DFT results

crystal, space group, theory, mean linear thermal expansion at 300 K by r2SCAN+U [10⁻⁶/K], mean linear thermal expansion from 300 to 1000 K by r2SCAN+U [10⁻⁶/K], mean Grüneisen parameter at 300 K by r2SCAN+U, thermal pressure coefficient at 300 K by r2SCAN+U [MPa/K]
lithium nickel iron oxide LiNi2FeO4, "I4/mmm, no. 139", "r2SCAN+U, quasi-harmonic to first order", 11.1, 12.9, 1.62, 5.88